First-principles data

Q: What does r2SCAN on HSE06 geometries give for a Ge–Ge defect pair (Ge_Y–Ge_Y) in cubic Y2O3 (Ia-3) (charge +1, spin 1/2, on the Y site with 6 O at a mean 2.28 Å and the Y site with 6 O at a mean 2.28 Å, about C1 symmetry, nucleus: O with 1 Ge at 1.89 Å and 3 Y at 2.37 to 2.47 Å, 1.89 Å from the atom with the most spin) (remark: this charge is never the stable one)?
A: The ¹⁷O quadrupolar coupling constant CQ is -4.94 MHz and the spin-up minus spin-down electron count in the atom's Voronoi cell is 0.104 electrons.

Task: estimate the RPBE on r2SCAN+rVV10 geometries result for one Re adatom on free-standing monolayer 1H-MoS2 with three vacant S columns around one ring (remark: the same calculation in r2SCAN+rVV10 missed its lab check).
Answer: transition-state energy for penetration relative to the free atom -4.66 eV and ETS for penetration vs. adatom on the pristine sheet -3.68 eV

Task: estimate the harmonic transition-state theory on RPBE//rev-vdW-DF2 result for SiH4* → SiH3* + H* over Si-terminated CoSi2(111) in the presence of 1.3 iPr-amd per nm² (1.49 nm² cell, iPr-amd: N,N'-diisopropylacetamidinate).
Answer: log10 of the reverse rate constant in s⁻¹ at 300 °C, per site at unit coverages -1.9 and common logarithm of the reaction probability per surface collision from the gas phase at 300 °C, layer blocking not included -15.2

Task: estimate the DFT (r2SCAN) result for a pair of substitutional Cl and S atoms on the Mo sublattice of Mo (Im-3m) (108-site supercell, 3.09 Å apart on lattice sites 3.15 Å apart, no shared host neighbours).
Answer: relaxation volume difference ΔΩ_rel (pair minus sum of isolated defects) 3.1 Å3, maximum host-atom displacement 0.06 Å, Cl Bader charge -0.78 e, nearest Cl–Mo separation 2.47 Å, off-centre shift of chlorine relative to its lattice site 0.63 Å and S Bader charge -1.02 e

Q: What does r2SCAN with semicore states give for an O atom (bonded to 2 Ga and 1 Zn at 1.85 to 2.07 Å) in amorphous gallium-zinc oxide (1:1 Ga:Zn) (pristine, quenched model 3) (remark: such values missed their lab check; a learned potential made the glass)?
A: The ¹⁷O quadrupolar coupling constant C_Q is 4.70 MHz.

Task: estimate the binary-encounter-Bethe (BEB) theory on Hartree-Fock orbitals with an ωB97M-V threshold result for gaseous ZrH(iPr)3 (name: hydridotriisopropylzirconium) (remark: not checked against measurements).
Answer: kiz (Maxwellian, Te = 2 eV) 1.1e-15 m³/s, kiz (Maxwellian, Te = 3 eV) 7.5e-15 m³/s, kiz (Maxwellian, Te = 5 eV) 4.4e-14 m³/s and kiz (Maxwellian, Te = 10 eV) 2.1e-13 m³/s

Q: What does HSE06 ΔSCF on r2SCAN+rVV10 geometries give for a C atom (in C2H5; bonded to 3 H and C) of reacted ZnEt2 (split into C2H6OZn (with OH from the slab, on O) and C2H5 (on Ge)) on Ge(100)-(2×1), with one OH and one H on each dimer, and every OH on the same side of the row (coverage 0.78 per nm²) (remark: its lab check passed, but had no case like this; other products may be lower)?
A: The BE(C 1s) relative to E_vac of the surface prior to adsorption (single-line experimental calibration) is 289.21 eV.

Task: estimate the hybrid DFT (HSE06) result for a Mg–Zn defect pair (Mg_Al–Zn_Al) in wurtzite AlN (P6_3mc) (charge 0, spin 1, about Cs symmetry, nucleus: Al with 4 N at 1.88 to 1.89 Å, 1.88 Å from the atom with the most spin, mean of 2 alike).
Answer: ²⁷Al nuclear quadrupole coupling constant (NQCC) 2.72 MHz, quadrupolar asymmetry parameter ηQ 0.83, spin-up minus spin-down electron count in the atom's Voronoi cell -0.002 electrons, local s-channel spin population (PAW-sphere projection) -0.003 electrons, p contribution to the site's PAW-sphere spin magnetisation -0.005 electrons and d-orbital spin population in the atom's PAW sphere 0.004 electrons

Task: estimate the r2SCAN ΔSCF result for a Ga–Ga defect pair (Ga_Si–Ga_Si) in 4H-SiC (P6_3mc) (4H polytype, charge 0, on the Si site with 4 C at 1.89 to 1.90 Å, atom: C with 3 Si at 1.85 to 1.86 Å and 1 Ga at 1.98 Å, 2.0 Å from the defect) (remark: such values missed their lab check; the ground state's spin is unsure; less sure, as charge may have moved towards the hole).
Answer: C 1s core-level shift relative to the same site in the perfect crystal -0.50 eV, C 1s core-level shift with respect to the site-averaged pristine bulk value -0.53 eV and final-state contribution to the C 1s core-level shift relative to the same site in the perfect crystal -0.18 eV

Task: estimate the r2SCAN+rVV10 result for a single Zn adatom on Ru(0001), with a full layer of H in fcc hollows (remark: this method missed its lab check on metal adatoms).
Answer: energy of adsorption from the free atom (negative for stable adsorption) -0.703 eV

Q: What does rev-vdW-DF2 give for the band of the O-H stretch of OH bonded to Si (one mode per cell) at the reacting site after the step Si-O-H* + HfCl4 → Si-O-HfCl3* + HCl (earlier: SiCl4 binds at O-H and loses Cl as HCl, then H2O replaces the grafted group's Cl with OH, releasing HCl (three times)) on α-cristobalite SiO2(101) surface with 4.9 single silanol groups per nm² (1.6 nm² supercell) (remark: the product may have lower forms)?
A: The d_avg of the bonds involved in the stretching mode is 0.969 Å.

Q: What does ωB97M-V//r2SCAN+rVV10 give for the reaction Ga(C2H5)3(g) → Ga(C2H5)2* + C2H5* (dissociative adsorption; Ga(C2H5)2 goes to the As atom and C2H5 to the Ga atom) at two top atoms that face each other across a trough (bare Ga and bare As) on clean GaAs(110) (1.35 nm² cell) (remark: not checked against measurements)?
A: The adsorption energy before reaction (negative if bound) is -1.32 eV and the reaction energy relative to the separated reactants is -1.51 eV.

Task: estimate the LAK on r2SCAN geometries result for an H atom (of a hydroxyl; nearest O at 0.985 and 1.82 Å; its O has In at 2.27 Å (which has 5 O), In at 2.30 Å (4 O), In at 2.31 Å (5 O)) at an O vacancy holding two H (charge +2; as one H on metal and a hydroxyl; the missing O was bonded to 3 In; nearest metals In at 2.2 Å, In at 2.3 Å, In at 2.4 Å, In at 3.2 Å and In at 3.2 Å) in In2O3 (amorphous) (remark: such values missed their lab check, which had only other elements; a learned potential made the glass).
Answer: ²H quadrupole coupling constant C_Q 0.230 MHz and ηQ 0.07

Task: estimate the r2SCAN+rVV10 result for a metal-ferroelectric-metal stack of (001)-oriented P4mm BaTiO3 and Pt(001) electrodes at zero bias (17-cation-plane film with BaO terminations, biaxial in-plane strain -3%, fcc Pt matched to the film lattice, sharp interfaces, single domain, planes counted along the polarization direction) (remark: not checked against measurements).
Answer: out-of-plane polar cation–anion displacement in cation layer 13 0.26 Å, out-of-plane polar cation–anion displacement in cation layer 14 0.25 Å, out-of-plane polar cation–anion displacement in cation layer 15 0.27 Å, out-of-plane polar cation–anion displacement in cation layer 16 0.24 Å and out-of-plane polar cation–anion displacement in cation layer 17 0.34 Å

Q: What does ωB97X-D3(BJ) give for gaseous WHEt5⁺ (doublet, rearranged, cation of: pentaethylhydridotungsten)?
A: The Hirshfeld charge on W is 0.69 e and the W Hirshfeld spin population is 0.83.

Task: estimate the RPBE result for a single Mg adatom at an A step (with a square microfacet) of Pd(111) (remark: the slab's magnetism may be an artefact).
Answer: energy at the lower step edge relative to the terrace -0.763 eV

Q: What does DFT (r2SCAN) give for an O atom (bonded to 4 In; 3.82 Å from the defect) at interstitial H (charge -1; as a hydroxyl; nearest metals In at 2.6 Å, In at 2.6 Å, In at 3.0 Å, In at 3.0 Å and Ga at 3.2 Å) in amorphous indium-gallium oxide (3:1 In:Ga) (remark: such values missed their lab check; a learned potential made the glass; it may ionize in a larger cell; metals trap two of the electrons, and in HSE06 such forms are almost never as stable as charge +1; includes a lasting rearrangement of the glass)?
A: The ¹⁷O quadrupolar coupling constant C_Q is -1.17 MHz and the ηQ is 0.88.

Task: estimate the r2SCAN ΔSCF on HSE06 geometries result for a Hf atom (bonded to 5 O at 1.99 to 2.08 Å and 1 Cl at 2.73 Å; bonded to the added Cl; 2.5 Å into the amorphous HfO2 from the interface) at a Si dangling bond (backed by three Si) with added Cl (charge 0; at the interface) in a stack of HfO2 on Si(001) (remark: atoms' shifts narrowly missed their lab check; one small model of the interface; without the defect, a final state kept from drawing electrons into an empty level; the frozen core made Hf's shifts 21% too large in test molecules).
Answer: defect-induced shift in the Hf 4f binding energy of the same atom -0.22 eV

Task: estimate the r2SCAN+rVV10 result for an O atom (bonded to S) of intact adsorbed SOCl2 on p(2×2)-O/Ir(111) (0.25 ML, fcc hollow) (adsorbate coverage of 0.98 per nm²) (remark: at best metastable, as a reacted form is lower).
Answer: d(O–S) 1.44 Å and z coordinate relative to the highest non-hydrogen atom of the slab without adsorbate 1.8 Å

Task: estimate the rev-vdW-DF2 result for the reaction Ti(CH3)2Cp2(g) + SiH3CH3(g) → TiSi(s) + 16/7 CpH(g) + H2(g) + 11/7 CH4(g) (remark: this method missed its lab check, putting depositions too far uphill).
Answer: ΔE_rxn (electronic) 0.26 eV, ΔG_rxn (200 °C, each gas at 1 bar) -1.57 eV, ΔG_rxn (300 °C, each gas at 1 bar) -1.94 eV and ΔG_rxn (400 °C, each gas at 1 bar) -2.29 eV

Task: estimate the DFT (r2SCAN) result for Ar bound to the Si vacancy in Ni3Si (Pm-3m) (argon with 12 Ni in its first coordination shell).
Answer: Ar Bader charge -0.18 e and Bader atomic volume of argon 13.3 Å3

Task: estimate the DFT (LDA) result for monoclinic (P21/c) Hf0.5Zr0.5O2 with La on 6.25% of the cation sites, compensating vacancies on 1.56% of the O sites and uncompensated vacancies on 3.12% of the O sites (stress-free, one quasi-random Hf15Zr15La2O61 cell) (remark: not checked against measurements).
Answer: total energy difference with respect to the polar Pca2_1 polymorph -9.6 meV per formula unit

Task: estimate the HSE06 ΔSCF on r2SCAN geometries result for a Ga atom (with a share of the trapped electrons; neighbours O at 1.89, 1.96 and 1.97 Å; nearest metal Zn at 2.41 Å; 5.71 Å from the defect) at interstitial H (charge -1; as a hydroxyl; nearest metals Zn at 2.2 Å, Zn at 2.4 Å, Zn at 2.4 Å, Zn at 2.5 Å and Zn at 2.6 Å) in amorphous gallium-zinc oxide (1:2 Ga:Zn) (remark: not checked against measurements; a learned potential made the glass; metals trap two of the electrons, and in HSE06 such forms are almost never as stable as charge +1; includes a lasting rearrangement of the glass; without the cell's charged background, about 0.2 eV higher per unit of positive charge).
Answer: Ga 2p binding energy relative to the average for gallium in the defect-free film -0.47 eV

Q: What does RPBE-D3//r2SCAN+rVV10 give for MoCl5 on Si(111) terminated by one Cl atom per surface Si atom (associative (non-dissociative) adsorption at 0.87 nm⁻²) (remark: not checked against measurements; the gap nearly closes, so it's sensitive to the cell and method)?
A: The adsorption energy, defined as E(adsorbate/surface) − E(surface) − E(free adsorbate) is -0.34 eV.

Task: estimate the HSE06 (partly with r2SCAN force constants) + T-matrix and Boltzmann transport result for a substitutional As impurity at the O site in wurtzite BeO (neutral defect, S = 1/2, concentration 1 × 10²⁰ cm⁻³, directionally averaged) (remark: the same calculation in r2SCAN missed its lab check; leaves out scattering by the defect's spin or reorientation; from a small supercell, whose images affect the defect strongly).
Answer: lattice thermal conductivity at 300 K with defect scattering from the mass difference only 193 W/(m·K) and κL (300 K, defect IFC perturbation only) 157 W/(m·K)

Task: estimate the HSE06-D3(BJ)//r2SCAN+rVV10 result for the etch step (*Ge)(*Si)(*SiH)GeH + Cl2(g) → (*Ge)(*SiH)GeHCl + *SiCl (Cl2 breaking the Ge-Si back bond) on (2×1)-reconstructed Si0.5Ge0.5(100) surface with each dimer atom terminated by one hydrogen atom (reacting Ge (pre-reaction bonds Ge–H 1.54, Ge–Si 2.40/2.46, Ge–Ge 2.44 Å), 2.40 Å bond broken, 1.22 nm² slab cell) (remark: not checked against measurements; one random arrangement of the alloy).
Answer: reaction energy from separated reactants to product -1.88 eV

Task: estimate the PBEsol ΔSCF on r2SCAN+rVV10 geometries result for a surface O atom (bonded to H, O and Hf; accepting an H bond from O; 0.8 Å above the adsorbate-free surface's top heavy atom) beside reacted XeF2 (split into Xe (with no bond to the surface) and 2 × F (on Hf)) on OH-terminated m-HfO2(001) (7.6 bridging OH nm⁻²) (adsorbate coverage of 0.95 per nm²) (remark: its lab check passed, but had no case like this; other products may be lower; less sure, as electrons probably drifted into a level that the hole pulls down).
Answer: BE(O 1s) relative to E_vac of the surface prior to adsorption (single-line experimental calibration) 539.72 eV and ΔBE(O 1s) vs. the substrate peak 4.31 eV

Q: What does detailed balance with unit sticking on r2SCAN+rVV10//rev-vdW-DF2 give for CH3NCCH2 on Al-terminated Ni2Al3(10-11) (remark: the same calculation in rev-vdW-DF2 missed its lab check on binding energies)?
A: The log10(kd/s⁻¹) for desorption at 200 °C is -16.5, the log10(kd/s⁻¹) for desorption at 300 °C is -10.3 and the log10(kd/s⁻¹) for desorption at 400 °C is -6.0.

Task: estimate the RPBE result for Nb migration by the vacancy mechanism in Ni (Fm-3m) (path: the lowest for long-range travel, on Ni's site, paired with a vacancy of Ni) (remark: this method missed its lab check).
Answer: migration energy Em at ΔV/V0 = -1.5% (hydrostatic) 1.050 eV, migration energy Em at ΔV/V0 = +1.5% (hydrostatic) 0.977 eV, minimum hopping barrier among orientations at ε_biaxial = -2% in the (111) plane 1.072 eV, minimum hopping barrier among orientations at ε_biaxial = +2% in the (111) plane 0.948 eV, minimum hopping barrier among orientations at ε = -1% under uniaxial stress σ ∥ [100] 0.975 eV and minimum hopping barrier among orientations at ε = +1% under uniaxial stress σ ∥ [100] 0.952 eV

Task: estimate the LAK on r2SCAN geometries result for an H atom (neighbours Ga at 1.59 Å (which has 3 O), In at 2.18 Å (5 O); nearest O at 2.45 and 2.55 Å) at an O vacancy holding one H (charge -1; as H on metal; the missing O was bonded to 2 In and 1 Ga; nearest metals In at 1.8 Å, In at 1.8 Å, Ga at 2.1 Å, In at 3.1 Å and Ga at 3.2 Å) in a-In–Ga–Zn–O with cation ratio In:Ga:Zn = 4:2:3 (remark: such values missed their lab check, which had only other elements; a learned potential made the glass; it may ionize in a larger cell; metals trap two of the electrons, and in HSE06 such forms are almost never as stable as charge +1).
Answer: ²H quadrupole coupling constant C_Q 0.081 MHz and ηQ 0.06

Q: What does r2SCAN+rVV10//rev-vdW-DF2 give for the reaction CH3CH2OH* → CH2CH2OH* + H* on Rh(111) precovered with 1.9 acac per nm² (1.57 nm² cell, acac: acetylacetonate) (remark: not checked against measurements; the slab's lower magnetic state isn't used)?
A: The reaction energy for separately adsorbed reactants and products is -0.08 eV.

Q: What does HSE06 on r2SCAN geometries give for an O atom (bonded to 3 In and 1 Ga; to 3 In without the defect; 2.66 Å from the defect) at an O vacancy holding two H (charge +2; as one H on metal and a hydroxyl; the missing O was bonded to 2 In and 1 Ga; nearest metals Ga at 1.7 Å, In at 2.3 Å, In at 2.9 Å, In at 3.3 Å and Zn at 3.4 Å) in a-In–Ga–Zn–O with cation ratio In:Ga:Zn = 3:1:1 (remark: such values missed their lab check; a learned potential made the glass; includes a lasting rearrangement of the glass)?
A: The ¹⁷O quadrupolar coupling constant C_Q is 1.98 MHz.